Calculated properties

rutile germanium dioxide, Rh_Ge center, charge 0, spin 1/2, about D2h symmetry, nucleus: O with 2 Ge at 1.86 to 1.89 Å and 1 Rh at 1.95 Å, 1.95 Å from the atom with the most spin, mean of 4 alike by DD-PBE0 on HSE06 geometries → ¹⁷O A_iso -3.18 MHz, anisotropic ¹⁷O hyperfine coupling constant b (A∥ = a + 2b) -6.58 MHz, ¹⁷O CQ 8.21 MHz, N↑ − N↓ in the atom's Voronoi cell 0.030 electrons
amorphous SiO2 with 4.1 OH per nm², band of the bend of OH bonded to Si (mixed with the Si-O stretch of OH bonded to Si; motion of the slab's own bonds; the lower in wavenumber of 2 such; 2 modes per cell) at the reacting site after the step O-H* + O-Ru(C5H5)* → (O)2Ru* + CpH (earlier: RuCp2 binds at O-H and loses Cp as CpH), 1.5 nm² cell by r2SCAN+rVV10 (remark: such values missed their lab check in r2SCAN+rVV10; one small patch, and a learned potential made the glass; the product may have lower forms) → intensity-weighted band centre (harmonic) 870 cm⁻¹
hexagonal Ti (titanium) (space group P63/mmc), vacancy-mediated bismuth diffusion, on Ti's site, paired with a vacancy of Ti by PBEsol on r2SCAN geometries (remark: the same calculation in r2SCAN missed its lab check on differences between solutes) → activation energy of diffusion with equilibrium vacancies 2.45 eV, activation energy of diffusion at a fixed vacancy concentration 0.24 eV
CCHCH2CHCCHCO adsorbed on Pt(111) by rev-vdW-DF2 → shortest C-Pt distance (adsorbate C, surface Pt) 1.97 Å, max. C-C bond length (adsorbate) 1.53 Å, C-O bond length of the adsorbed species 1.20 Å
In-Ga-O in the amorphous phase (In:Ga at. ratio 1:5), O atom (bonded to 3 Ga at 1.85 to 2.03 Å), defect-free, quenched sample 3 by LAK on r2SCAN geometries (remark: such values missed their lab check; a learned potential made the glass) → C_Q(¹⁷O) 4.84 MHz
adsorbate-free cubic-phase TaN(100) with structural distortion, C atom (bonded to 3 H and C; one of 2 alike) of intact adsorbed ZnEt2, coverage 0.65 per nm² by PBEsol ΔSCF on r2SCAN+rVV10 geometries (remark: its lab check passed, but had no case like this; the thin slab distorts; the surface is metastable, as it has a lower form; the slab is probably too thin, so it may be 0.4 eV off) → binding energy of the C 1s photoemission line (zero at the Fermi level, calibrated using one measured line) 285.37 eV
As vacancy near the pseudomorphic In0.5Al0.5As/In0.5Ga0.5As(001) interface, 3.7 Å into the In0.5Ga0.5As from interface 1, at a site bonded to 2 Ga + 2 In by r²SCAN (remark: one site in one model; one charge is only metastable; the defect moves or rebonds away from this site; not converged with the cell's size; the same calculation in HSE06 missed its lab check) → thermodynamic charge transition level ε(-1/-3) referenced to the In0.5Ga0.5As valence band maximum 0.82 eV, thermodynamic charge transition level ε(-2/-3) referenced to the In0.5Ga0.5As valence band maximum 0.77 eV
aqueous conversion of [Pb(HPO4)(H2O)4] (roughly square pyramidal, singlet, ligand bound by 1 phosphoryl O, protonated at phosphoryl O) to [Pb(HPO4)(H2O)2] (trigonal pyramidal, singlet, ligand bound by 1 phosphoryl O, protonated at phosphoryl O), balanced by liquid water; ligand, in any protonation state: phosphate by r2SCAN-D4/SMD//B3LYP-D4 with no outer waters (remark: not checked against measurements) → standard Gibbs energy change (ΔG°, 25 °C) -12.2 kJ mol⁻¹
Au_n (n = 2) on bare rutile-phase TiO2(110), lowest form found, unreacted with the surface by GGA-PBEsol (remark: the same calculation in r2SCAN+rVV10 missed its lab check; depends on the slab's thickness) → energy released per atom when isolated adatoms aggregate into the cluster (positive if exothermic) 1.39 eV, binding energy of one atom to the rest of the adsorbed cluster, relative to an isolated adatom (positive if bound) 2.77 eV, formation energy per metal atom (reference: bulk metal) 1.52 eV, cluster binding energy per atom with respect to atoms in vacuum (> 0 if bound) 2.21 eV
amorphous In-Ga-Zn oxide (In:Ga:Zn = 5:1:3), O atom (bonded to 2 In and 2 Ga; to 1 In and 2 Ga without the defect; 3.77 Å from the defect) at an O vacancy holding two H (charge 0; as two H on metals; the missing O was bonded to 2 In and 2 Zn; nearest metals In at 2.1 Å, Zn at 2.3 Å, In at 2.4 Å, Zn at 2.6 Å and Zn at 3.7 Å) by r²SCAN (remark: such values missed their lab check; a learned potential made the glass) → C_Q(¹⁷O) 4.14 MHz, EFG asymmetry parameter η 0.85
an intermediate of the gas-phase ligand exchange Ga(C2H5)2(CH3) + Al(CH3)3 → Ga(C2H5)(CH3)2 + Al(C2H5)(CH3)2, singlet, with both the old and the new bonds by ωB97X-D3(BJ) → Ga–C distance (bond broken in the reaction) 2.18 Å, MBO of the Ga–C bond that breaks in the reaction 0.51, Al–C distance (bond broken in the reaction) 2.12 Å, MBO of the Al–C bond that breaks in the reaction 0.61, distance between the Ga and C atoms that become bonded in the reaction 2.19 Å, MBO of the Ga–C bond that forms in the reaction 0.54
amorphous In-Zn oxide (In:Zn = 1:1), O atom (bonded to 2 In and 1 Zn; 1.53 Å from the defect) at interstitial H (charge +1; as a hydroxyl; nearest metals In at 2.6 Å, Zn at 2.6 Å, In at 2.6 Å, In at 2.7 Å and In at 3.2 Å) by LAK on r2SCAN geometries (remark: such values missed their lab check; a learned potential made the glass) → C_Q(¹⁷O) 2.68 MHz
an extra Ir atom in amorphous LaAlO3, charge +2, mean over cells' lowest sites by r²SCAN (remark: this method missed its lab check; a learned potential made the glass) → nearest-neighbor distance of Ir 1.94 Å
bixbyite In2O3 (space group Ia-3), Ga on In's site next to N on O's site, charge 0, spin 1/2, on the In site with 6 O at a mean 2.19 Å, about C1 symmetry, nucleus: In with 5 O at 2.15 to 2.23 Å and 1 N at 2.18 Å, 2.18 Å from the atom with the most spin by DD-PBE0 on HSE06 geometries (remark: the isotropic part lacks core polarization) → isotropic part of the ¹¹⁵In hyperfine interaction -182 MHz, ¹¹⁵In dipolar hyperfine coupling T (A∥ = A_iso + 2T) -2.14 MHz
aqueous [Ce(C2H3O2)(OH)(H2O)5]²⁺, dodecahedral, singlet, ligand bound by 2 carboxyl O; ligand, in any protonation state: acetate by ωB97M-V/SMD//B3LYP-D4 with 12 explicit outer waters → sum of IAO charges on the outer-shell water molecules 0.63 e
oxygen atom transfer between Pt(CH3)2(CO) and N2O to give PtO(CH3)2(CO) and N2 in the gas phase by ωB97X-D3(BJ) → activation entropy at 298 K and 1 bar relative to the separated reactants on the singlet surface -133.9 J/(mol K), ZPE(TS) − ΣZPE(isolated reactants) for the singlet path -6.2 kJ mol⁻¹
cubic InP (indium phosphide) (space group F-43m), copper on the indium site at the undissociated screw dislocation, Burgers vector 1/2⟨110⟩, line along ⟨110⟩, core structure: glide set, reconstructed with a double period, one defect per 16.7 Å of line by HSE06 on r2SCAN geometries (remark: the same calculation in r2SCAN missed its lab check in Si) → defect–dislocation interaction energy at EF = Eg/2 above the VBM, attraction counted as positive, charge 0 at the core and -2 in bulk 1.71 eV, defect–dislocation interaction energy at defect charge q = 0, with attraction counted as positive 2.20 eV, defect–dislocation interaction energy at defect charge q = -2, with attraction counted as positive 0.27 eV
amorphous In-Ga-Zn-O (In:Ga:Zn = 1:2:1), O atom (bonded to 2 In, 1 Ga and 1 Zn; to 2 In and 1 Ga without the defect; 3.59 Å from the defect) at an O vacancy holding two H (charge +2; as one H on metal and a hydroxyl; the missing O was bonded to 2 Ga and 1 Zn; nearest metals Ga at 1.7 Å, Zn at 2.1 Å, Ga at 2.9 Å, Ga at 3.1 Å and Zn at 3.3 Å) by LAK on r2SCAN geometries (remark: such values missed their lab check; a learned potential made the glass; includes a lasting rearrangement of the glass) → C_Q(¹⁷O) 2.37 MHz
c-silicon, (Ge_Si + N_i) complex, net spin 1 μB at charge 0 and 0 μB at charge -1, in a metastable form at charge -1 by r²SCAN (remark: one charge would lose its carrier to a band; such barriers missed their lab check, and real ones can be far lower) → ΔEb for electron capture, q = 0 (classical, from potential energy curves along the configuration coordinate) 0.04 eV, Marcus barrier for conduction-band electron capture by the 0 charge state 0.04 eV, Marcus activation energy for hole capture by the defect in charge state -1 0.75 eV
*Mo(CO)5 → *Mo(CO)4 + *CO on the Si-terminated (110) facet of Mo5Si3 by RPBE//rev-vdW-DF2 (remark: a ligand is bound by another atom than usual) → activation energy from the adsorbed reactant 0.50 eV
hexagonal ZrB2 (zirconium diboride) (space group P6/mmm), vacancy-mediated osmium diffusion, on Zr's site, paired with a vacancy of Zr, rich limits set by the pure elements or spontaneous vacancies, ignoring other compounds by RPBE on r2SCAN geometries (remark: the same calculation in r2SCAN missed its lab check; may not be converged with the cell's size; diffusion in real samples may be far faster) → Ea for diffusion, equilibrium cv, Zr-rich 9.26 eV, Ea for diffusion, equilibrium cv, B-rich 6.27 eV
cubic Al3Sc (scandium trialuminide) (space group Pm-3m), random distribution of Si on the Al sublattice, 12.0 per 100 lattice sites, or 16% of the Al sites by GGA-PBEsol → root mean square deviation (RMSD) of atomic positions from the lattice sites 0.05 Å, ε₁,max over all cells, relative to the perfect crystal at equal volume, ±2 points 0.3 %
CH3CH(CH3)OH(a) → CH3C(CH3)OH(a) + H(a) on Ru(0001) precovered with 1.3 hexafluoroacetylacetonato ligands/nm², 1.59 nm² cell, hfac: hexafluoroacetylacetonate by r2SCAN+rVV10//rev-vdW-DF2 (remark: the same calculation in rev-vdW-DF2 missed its lab check on clean surfaces' barriers; the clean surface's cell may differ in width) → coverage-induced shift of the transition-state energy from its clean-surface value, both relative to the gas phase -0.38 eV
Os (space group P63/mmc), Mg on Os's site by optB86b-vdW on r2SCAN geometries (remark: not checked against measurements) → Mg defect formation energy (reference: elemental bulk Mg) 1.08 eV